Q: What does r2SCAN meta-GGA give for the Sb_Be defect in wurtzite BeO (space group P63mc) (in the q = +3 charge state) (remark: its structure depends on the supercell's size)?
A: The on-site force constant of Sb along the softest direction is 41.4 eV/Å², the on-site IFC of Sb (intermediate axis) is 52.9 eV/Å² and the on-site IFC of Sb (stiffest axis) is 52.9 eV/Å².